Calculated properties

Task: estimate the DFT-r2SCAN result for N on O's site next to N on O's site in ZrSiO4 (I41/amd) (charge 0) (remark: such values missed their lab check).
Answer: initial-state Si 2p binding-energy shift from the perfect crystal (one atom 2.1 Å from the defect's centre) -0.21 eV, initial-state Si 2p binding-energy shift from the perfect crystal (one atom 2.2 Å from the defect's centre) -0.28 eV, initial-state O 1s binding-energy shift from the perfect crystal (one atom 2.5 Å from the defect's centre) -0.33 eV, initial-state O 1s binding-energy shift from the perfect crystal (one atom 2.6 Å from the defect's centre) -0.23 eV, initial-state O 1s binding-energy shift from the perfect crystal (one atom 2.8 Å from the defect's centre, the lower in value of 2 sorts there) -0.17 eV and initial-state O 1s binding-energy shift from the perfect crystal (one atom 2.8 Å from the defect's centre, the higher in value of 2 sorts there) -0.08 eV

Task: estimate the DFT-r2SCAN result for a nearest-neighbor Ti_{Si}–C_{i} pair in 4H-carborundum (4H polytype, charge 0, on the Si site with 4 C at 1.88 to 1.89 Å and the C site with 4 Si at 1.89 Å) (remark: such values missed their lab check).
Answer: initial-state Si 2p binding-energy shift from the perfect crystal (mean over 2 atoms 2.9 Å from the defect's centre) 0.23 eV, initial-state C 1s binding-energy shift from the perfect crystal (mean over 2 atoms 3.1 Å from the defect's centre) 0.03 eV, initial-state Si 2p binding-energy shift from the perfect crystal (mean over 2 atoms 3.6 Å from the defect's centre) -0.04 eV, initial-state C 1s binding-energy shift from the perfect crystal (one atom 3.7 Å from the defect's centre) 0.37 eV, initial-state Si 2p binding-energy shift from the perfect crystal (one atom 3.9 Å from the defect's centre) -0.25 eV and initial-state Si 2p binding-energy shift from the perfect crystal (one atom 4.4 Å from the defect's centre) 0.25 eV

Task: estimate the DFT-r2SCAN result for a nearest-neighbor Mg_{Si}–Na_{i} pair in low quartz (silicon(IV) oxide) (charge -1) (remark: such values missed their lab check).
Answer: initial-state Si 2p binding-energy shift from the perfect crystal (one atom 4.1 Å from the defect's centre, the lower in value of 2 sorts there) -1.81 eV, initial-state Si 2p binding-energy shift from the perfect crystal (one atom 4.1 Å from the defect's centre, the higher in value of 2 sorts there) -0.16 eV and initial-state O 1s binding-energy shift from the perfect crystal (one atom 4.4 Å from the defect's centre) -0.33 eV